Task: estimate the DFT-PBEsol result for CGaSc2Y [P4/mmm, #123].
Answer: enthalpy of formation -0.63 eV per atom

Task: estimate the DFT (LDA) result for AgBi2Ca [P4/nmm, #129].
Answer: wavenumber of the lowest-lying optical phonon at the Brillouin zone centre (negative if imaginary) 29.28 cm-1

Task: estimate the PET-OMat-S (machine-learned potential) result for Ag3Au8 [C2/m, #12].
Answer: average volume per atom 17.9 Å^3/atom

Q: What does vdW-DF3-opt2 give for C12H12Cl4AuN2 [P-1, #2] (at a pressure of 2 GPa)?
A: The electronic DOS in a window of about ±0.4 eV centered on the Fermi energy is 0.111 states/eV per atom.

Q: What does DFT-PBEsol give for Au3Ge [P63/mmc, #194]?
A: The enthalpy of formation is 0.05 eV per atom.

Q: What does mBJ give for ordered ZnSe0.2Te0.8 [Cm, #8]?
A: The calculated lowest direct band-gap energy E_dir is 2.315 eV.

Task: estimate the TM result for MgNb2O5 [Cmcm, #63] (remark: doubtful: it includes the strain energy of another functional's geometry).
Answer: enthalpy of formation -2.57 eV per atom

Q: What does DFT (LDA) give for ordered Si0.5Sn0.5 [P3m1, #156] (remark: doubtful)?
A: The m_e* is 0.24 m_e.